| Crystal | System | Theory | Remark | Result |
|---|---|---|---|---|
| β-Si3N4(0001) with 6.0 F and 6.0 NH per nm² | etch step H(g) → H (on the site's own Si), with the surface's N-Si parted (the first reaction of H• near the Si-N back bond (to *NH) of (*N)2(*NH)SiF), 1.50 nm² cell | r2SCAN+rVV10 | the saddle may be that of another motion | Si-H distance at the transition state (a bond that the reaction forms) 1.50 Å |
| H/Si0.5Ge0.5(100)-(2×1) at a coverage of one H on each dimer atom | etch step (*Si)SiH3 + *Ge-H → *Si-*Ge + SiH4(g) (SiH4 leaving, with a neighbour's H; once the site has reacted with 2 H2), initial-state bond distances at the Si site: 1.48, 1.49 and 1.49 Å to H, 2.35 Å to another Si, with the 2.35 Å bond breaking, surface cell of 1.22 nm² | r2SCAN+rVV10 | one random arrangement of the alloy | Si-H distance at the transition state (a bond that the reaction forms) 1.56 Å; Ge-H distance at the transition state (a bond that the reaction breaks) 2.13 Å; Si-Si distance at the transition state (a bond that the reaction breaks) 3.27 Å; lower bound on the transition state's imaginary frequency 246 cm-1 |